First-principles data

[r2SCAN with HSE06 band edges] Cu2HfTe2Se (space group C2/m), Hf on Cu's site, site 4i at 0.05 0 0.16, in the growth that favours it most: midgap formation energy = 3.04 eV
[r2SCAN+rVV10] Ti2Te3Se (space group Pm, monoclinic): monolayer strain on release from the crystal = -0.3 %, repeat distance per layer in the bulk = 6.58 Å, closest interlayer contact distance = 3.81 Å